With r2SCAN shifted to the HSE06 gap, we obtain for monoclinic LiBiB2O5 (space group C2/c, No. 15) a refractive index n along [010] at λ = 589 nm of 1.83, a nc(589 nm) of 1.85 and a RI (589 nm, ⊥ bc plane) of 1.95.

Calculations on tetragonal intermetallic Fe3Rh12Al (space group P4/mmm, No. 123) with r2SCAN yield a distance between the nearest iron and rhodium atoms of 2.65 Å, a closest Rh–Rh contact distance of 2.67 Å and a distance between the nearest rhodium and aluminum atoms of 2.68 Å.

Calculations on Co3Zn2Ga2 (space group R-3m) with r2SCAN yield a Vzz(Zn) of -3.55 ×10²¹ V/m², a Zn quadrupolar asymmetry parameter ηQ of 0.10, a magnitude of CQ(Zn) of 10.5 MHz, a highest Zn NQR frequency of 3.14 MHz, a Vzz(Ga) of 6.24 ×10²¹ V/m² and a Ga quadrupolar asymmetry parameter ηQ of 0.03.

Calculations on monoclinic NiFeSi2O6 (space group C2/c, No. 15) with r2SCAN+U yield an elastic constant C44 of 84.1 GPa, an elastic constant C55 of 43.8 GPa, an elastic constant C66 of 62.1 GPa, an elastic constant C15 of 45.8 GPa, an elastic constant C25 of 31.1 GPa and an elastic constant C35 of 50.6 GPa.

With r2SCAN, we obtain for trigonal intermetallic Ta3V2W4 (space group P-3m1, No. 164) a mean net atomic charge of Ta from Bader analysis of 0.42 e, a mean net atomic charge of V from Bader analysis of 0.82 e and a mean net atomic charge of W from Bader analysis of -0.72 e.

With r2SCAN, we obtain for orthorhombic silver gold antimonide Ag6Au2Sb (space group Immm, No. 71) a Sb 5p electron count per atom (filled states) of 3.7 and an EF-referenced center of mass of the occupied Sb 5p partial DOS of -3.73 eV.

Calculations on orthorhombic yttrium copper arsenide Y2CuAs (space group Amm2, No. 38) with r2SCAN yield a G-modulus of 53.2 GPa, an elastic modulus (E) of 132 GPa, a Poisson's ratio of 0.24, a ρ of 5.96 g/cc, a K of 84.2 GPa and a Ranganathan–Ostoja-Starzewski anisotropy index of 0.21.

Calculations on tetragonal intermetallic Hf3TaNi12 (space group P4/mmm, No. 123) with r2SCAN yield a Re(ε) at 633 nm of 20 and an ε2 at 633 nm of 40.